We ran r²SCAN on AuGaO2 [No. 194] and found that its net spin moment is 0.00 μB per atom.

We ran r2SCAN+rVV10 on Bi3InS6 [No. 11] and found that its crystal density is 6.33 g/cm3, its signed distance to the hull of all other phases (positive above) is 45 meV/atom and its cohesion energy is 3.35 eV atom⁻¹.

We ran HSE on Cu4TiS4 [I-42m] and found that its computed band gap is 2.38 eV.

We ran r²SCAN on Ba3IrO5 [P4/mmm] and found that its formation enthalpy is -2.27 eV atom⁻¹.

We ran r²SCAN on BaLa2BeO5 [No. 14] and found that its bulk modulus B is 121 GPa.

We ran HSE on Ba3Si2As4 [No. 15] and found that its hole Fermi surface complexity factor (HSE06) is 2.4, its HSE06 hole effective mass along the lightest direction is 0.99 m_e, its mh* in the heaviest direction (HSE06) is 2.19 m_e, its HSE06 minimum direct VB1–VB2 splitting near the VBM is 0.09 eV, its assured Nv*K* for holes (HSE06) is 1.7 and its assured HSE06 hole DOS effective mass is 1.96 m_e.

We ran G0W0 with spin-orbit coupling on In2Ga4O9 [No. 165] and found that its computed band gap is 4.12 eV.

We ran r2SCAN+rVV10 on Pr4OsAg [No. 216] (remark: with most of the surface rearranged) and found that its area fraction of {100} facets in the Wulff shape is 9.5 %.

We ran r2SCAN+rVV10 on ordered MgTe0.75Se0.25 [No. 115] and found that its crystal density is 3.69 g/cm3, its signed distance to the hull of all other phases (positive above) is 18 meV/atom and its cohesion energy is 3.30 eV atom⁻¹.

When Ba15MoP48 [P1] is calculated with r2SCAN+rVV10, the computed band gap is 0.63 eV.

We ran r²SCAN on Bi2Nb3S6 [No. 193] and found that its crystal density is 5.87 g/cm3, its signed distance to the hull of all other phases (positive above) is -39 meV/atom, its cohesion energy is 4.84 eV atom⁻¹ and its electronic DOS g(EF) is 0.34 per eV per atom.

We ran rev-vdW-DF2 on AgSbTe [C2/m] and found that its computed band gap is 0.00 eV.

We ran r²SCAN on the (101) surface of BaPr2PdO5 [P4/mbm] and found that its γ_surf is 1.25 J/m^2.

When the (100) face of CsCl-type ScMg is calculated with RPBE, the OH adsorption energy (RPBE) is -2.16 eV.

When the (301) face of Rb2Pb2O3 [No. 199] is calculated with r2SCAN+rVV10 (remark: may be polar), the γ_surf is 0.60 J/m^2.

When Be36Ge(CN2)35N2 [I-42m] is calculated with HSE, the bandgap calculated with spin–orbit coupling (SOC) is 4.40 eV.